a regular Si-Si bond with added H near the interface of SiO2 on Si0.75Ge0.25(001) strained to Si, 1.5 Å into the Si0.75Ge0.25 from interface 1 | HSE06 (remark: one site in one model; shallow levels aren't counted; the passivant doesn't stay bonded at the defect; the defect moves or rebonds away from this site) | energetically favoured charge state with E_F at the top of the Si0.75Ge0.25 valence band: 1 e | stable defect charge state at E_F = E_C of Si0.75Ge0.25: -1 e